{"compound": "CH3CH2C(O)CHCCHCHCH adsorbed on Ru(0001)", "method": "rev-vdW-DF2", "Bader charge on the adsorbate (net) [e]": -1.15, "Δφ on adsorption at 1.02 nm² per adsorbate [eV]": -1.08, "maximum harmonic vibrational wavenumber of the adsorbate [1/cm]": 3044}